compound	symmetry	system	method	remark	log10 of the solubility in Cl atoms per host atom (100 °C)	log10 of the solubility in Cl atoms per host atom (400 °C)	log10 of the solubility in Cl atoms per host atom (800 °C)
cubic CoSi	P213	chlorine interstitial, p(HCl) = p(H2) = 1 bar, assuming no compound formation	r2SCAN+rVV10 on rescaled r2SCAN geometries	not checked against measurements; the small cell strains the interstitial, raising its energy	-137.5	-78.6	-51.3